1. amorphous mixed oxide of indium, gallium and zinc in the atomic proportions 3:1:1, O atom (bonded to 3 In and 1 Ga; 3.32 Å from the defect) at an O vacancy (charge +2; the missing O was bonded to 1 In and 2 Ga; nearest metals Ga at 2.0 Å, In at 2.1 Å, Ga at 2.3 Å, Zn at 2.7 Å and In at 3.4 Å): HSE06 on r²SCAN geometries (remark: such values missed their lab check; a learned potential made the glass) ¹⁷O quadrupole coupling constant (C_Q) 4.16 MHz
2. amorphous mixed oxide of indium, gallium and zinc in the atomic proportions 1:1:2, O atom (bonded to 1 In and 3 Zn; 2.85 Å from the defect) at an O vacancy holding one H (charge +1; as H on metal; the missing O was bonded to 2 Ga and 1 Zn; nearest metals Ga at 1.7 Å, Ga at 1.9 Å, Zn at 2.0 Å, In at 3.2 Å and Zn at 3.4 Å): HSE06 on r²SCAN geometries (remark: such values missed their lab check; a learned potential made the glass; the sign means little, as η is near 1) ¹⁷O quadrupole coupling constant (C_Q) -1.84 MHz
3. Ga-O bond cleavage by HCl in aqueous solution in Ga(OH)2(H2O)-OZn(OH)(H2O)2 (a cluster model for In, Ga, Zn or Sn oxides such as IGZO or ITO), via initial addition of the incoming ligand to the metal, 1 M etchant as a preformed complex, 3 added explicit waters: ωB97M-V/SMD//B3LYP-D4 (remark: this method missed its lab check; includes the metal's uptake of water; the metal may hold too few waters; forms with a further bridge, which can be much lower, were left out) electronic energy change on forming the reactant complex from the isolated reactants -133.3 kJ mol⁻¹, electronic energy of the first transition state (Ga-Cl bond formation) relative to the separated reactants -108.3 kJ mol⁻¹, reaction intermediate electronic energy (bond not yet cleaved, incoming non-water group coordinated to the metal, zero at infinitely separated reactants) -118.6 kJ mol⁻¹, ΔE(TS2, Ga–O cleavage) relative to separated reactants -86.6 kJ mol⁻¹, electronic energy of the post-reaction complex with respect to the separated reactants -97.4 kJ mol⁻¹
4. Ge(100)-(2×1):H with one H per dimer atom, reaction Ge-H* + PH3 → Ge-PH2* + H2, in-plane cell area 1.28 nm²: ωB97M-V//r²SCAN+rVV10 (remark: not checked against measurements) energy change of reaction from isolated reactants to adsorbed products -0.29 eV, net reaction energy with reactants and products at infinite separation -0.25 eV, desorption energy of the gaseous by-product 0.04 eV
5. zincite (zinc oxide), complex of a N atom occupying an O lattice site and a Zn monovacancy, charge 0, spin 1/2, about C1 symmetry, nucleus: Zn with 3 O at 1.96 to 1.99 Å and 1 N at 1.99 Å, 1.99 Å from the atom with the most spin: HSE06 (remark: this charge is never the stable one; the isotropic part lacks core polarization) isotropic hyperfine coupling constant of ⁶⁷Zn -13.8 MHz, ⁶⁷Zn dipolar hyperfine coupling T (A∥ = a_iso + 2T) 2.36 MHz
6. CO adlayer on the Al/Ir-terminated IrAl(110) surface, slab cell with a surface area of 1.02 nm²: optB88-vdW//rev-vdW-DF2 (remark: not checked against measurements; a forced packing, past saturation) integral adsorption energy per adsorbate at 12.7 nm⁻² (negative if bound) -1.13 eV, integral adsorption energy per adsorbate at 13.7 nm⁻² (negative if bound) -0.99 eV, integral adsorption energy per adsorbate at 15.6 nm⁻² (negative if bound) -0.76 eV
7. LuMo6Se8 Chevrel phase, geometry optimized at the r²SCAN level: PBEsol + Boltzmann transport with a constant mean free path (remark: the same calculation in r2SCAN missed its lab check; the mean Hall coefficient's sign depends on the scattering that is assumed; so anisotropic that a polycrystal's value can lie far from the mean) low-field Hall coefficient R0 for H ∥ a at T = 295 K 8.35 ×10⁻¹⁰ m³/C, RH (ordinary, B → 0, B ∥ c, T = 295 K, negative if electron-like) -3.18 ×10⁻¹⁰ m³/C, direction-averaged ordinary low-field Hall coefficient RH at 295 K (negative for electrons) 4.51 ×10⁻¹⁰ m³/C
8. polar o-HfO2 with 3.12% of the cations replaced by Ba and 1.56% of the O sites left vacant as compensation, ε_biax = 0%, (111) film, one Hf31BaO63 SQS, monodomain, axes: 1 long, 3 along P (P = 0 in fluorite): PBEsol (remark: not checked against measurements) piezoelectric modulus d33,f of a laterally clamped film along the surface normal -2.29 pm/V
9. wurtzite GaN in P63mc, Cr on Ga's site, charge +1, spin 1, about C3v symmetry, nucleus: Ga with 4 N at 1.94 to 1.96 Å, 6.07 Å from the atom with the most spin, mean of 6 alike: HSE06 (remark: the isotropic part lacks core polarization) ⁶⁹Ga principal hyperfine coupling constant (smallest in magnitude) 0.65 MHz, middle principal value of A(⁶⁹Ga) by magnitude 0.68 MHz, ⁶⁹Ga principal hyperfine coupling constant (largest in magnitude) 0.91 MHz
10. the reaction Ru(acac)2(CO)2(g) + 3 AlH3(N(CH3)3)(g) → Ru(s) + 3 AlH2(acac)(g) + 3/2 N(CH3)3(g) + 3/2 HCN(g) + 4 H2(g), acac: acetylacetonate: rev-vdW-DF2 (remark: this method missed its lab check, putting depositions too far uphill) electronic contribution to the reaction energy -0.77 eV, reaction free energy at 200 °C with each gas at 1 bar -5.57 eV, reaction free energy at 300 °C with each gas at 1 bar -6.39 eV, reaction free energy at 400 °C with each gas at 1 bar -7.23 eV
11. methylated amorphous SiO2 (a model of SiOCH), with 2.8 Si-CH3 and 1.4 OH per nm², H2 adsorbed on a full inhibitor layer of (diethylamino)trimethylsilane (bound by SiMe3(NEt2) + H* → SiC3H9* + C4H11N; 0.7 per nm²), 1.45 nm² cell, gas at 10 Pa: transition-state theory on r²SCAN+rVV10 (remark: this method missed its lab check on layers' densities and losses; one patch of a glass that a learned potential made; the slab may have a lower form) lg θeq for molecular adsorption at 250 °C, with no reactions considered -7.8
12. bare alpha-Al2O3 (0001), surface O atom (bonded to 2 Al, and to Si of the adsorbate; 0.3 Å above the adsorbate-free surface's top heavy atom) beside reacted SiH3(NEt2) (split into C4H12NSi (on Al and O) and H (on Al)), coverage 0.73 × 10¹⁴ cm⁻²: r²SCAN on r²SCAN+rVV10 geometries (remark: other products may be lower) atoms-in-molecules (AIM) charge on O in the ground state -1.68 e, Q_Bader of O (final state, incl. core-hole charge) -0.98 e